DFT results

AgInZrTe4 in Cm, monoclinic; r²SCAN+rVV10; cell volume per atom: 30.8 Å³/atom
AgPtSe2 in P2/m, monoclinic; r²SCAN+rVV10; formation energy per atom: -0.28 eV/atom
(011)-oriented Co2Rh surface in Pnma, orthorhombic; PBEsol; surface energy per unit area: 2.79 J m⁻²
RbCr8O16 in P4/n, tetragonal; r²SCAN; cell volume per atom: 11.2 Å³/atom
Sc3MoN5 in C2/m; r²SCAN; density ρ: 4.52 g/cc; formation energy ΔEcp relative to the most competing phases: 110 meV/atom; atomization energy per atom: 6.13 eV/atom
Mn3ZrS5 in C2/m; r²SCAN+rVV10; density ρ: 4.31 g/cc; formation energy ΔEcp relative to the most competing phases: 18 meV/atom; atomization energy per atom: 4.84 eV/atom
Sn2NbSiS6 in P1, triclinic; r²SCAN+rVV10; cell volume per atom: 23.3 Å³/atom
SrCa2O3 in P-3m1, trigonal; HSE06; calculated direct gap Eg^dir: 5.31 eV
YW4B in P21/m, monoclinic; r²SCAN (remark: the magnetic order is undecided); total magnetic moment per atom: 0.03 μB/atom
YTiN in Cmcm, orthorhombic; r²SCAN; formation energy per atom: -1.20 eV/atom
(101)-oriented VMnC surface in P21212, orthorhombic; r²SCAN; surface energy per unit area: 2.44 J m⁻²
SbAs in R-3m, rhombohedral; rev-vdW-DF2; cell volume per atom: 27.9 Å³/atom
CaMn2Co5 in R-3m; r²SCAN; cell volume per atom: 15.1 Å³/atom
TlPd2TiO5 in P21/c, monoclinic; r²SCAN; cell volume per atom: 12.8 Å³/atom
U2Os3Ir in P63/mmc; r²SCAN; compression modulus: 227 GPa
DyFeO3 orthoferrite; r²SCAN (remark: 4f moments left out); largest local moment: 3.80 μB; magnetisation μ0M: 0.00 T; E(lowest non-FM order) − E(FM): -281 meV per magnetic atom; vs experiment: saturation magnetisation 0.012793 T (weak ferromagnetism of canted antiferromagnet)